DFT-r2SCAN predicts that Na2LiNi3O6 (P-1) (-3% biaxial strain in the (010) plane) has a magnetic moment per atom of 0.25 μB/atom.